Simulation summary

Crystal	Symmetry	Case	Theory	Result
CdZn7Se8	F-43m	-	DFT-r2SCAN	dω_max/dP 5.4 cm-1/GPa; mode Grüneisen parameter γ of the highest optical phonon 1.60; lowest Grüneisen parameter among modes from 50 cm-1 upward -1.5; bulk modulus B 63 GPa
InBS2	R-3m	at 300 K	DFT-r2SCAN	lattice thermal conductivity κL 0.69 W/m·K; κ_lat without phonon-isotope scattering 0.70 W/m·K; lattice thermal conductivity at a grain size of 100 nm 0.67 W/m·K; lattice thermal diffusivity 0.43 mm²/s; ρc_v 1.60 MJ/(m³ K); heat-capacity-weighted phonon–phonon linewidth in per cent of frequency 7.8